DFT results

| compound | system | method | remark | result |
|---|---|---|---|---|
| polar o-ZrO2 with 6.25% of the cations replaced by La and 1.56% of the O sites left vacant as compensation | (111) layer under equibiaxial strain of +2%, one Zr30La2O63 special quasi-random cell, domain-wall-free polarization reversal through the tetragonal phase | r²SCAN+rVV10 | not checked against measurements; the tetragonal structure is distorted | polarization reversal barrier 33.5 meV per formula unit; ΔE(reversed − initial), same dopant site occupancy 32.6 meV per formula unit; half the switched polarization along c 39.0 μC/cm2; out-of-plane spontaneous polarization 22.2 μC/cm2 |
| polar o-Hf0.25Zr0.75O2 with 6.25% of the cations replaced by Al and 1.56% of the O sites left vacant as compensation | zero stress, single Zr23Hf7Al2O63 SQS cell, homogeneous polarization switching with polar and spacer layers interchanged | r2SCAN | not checked against measurements | polarization reversal barrier 31.1 meV per formula unit; ΔE(reversed − initial), same dopant site occupancy 23.1 meV per formula unit; half the switched polarization along c 37.9 μC/cm2 |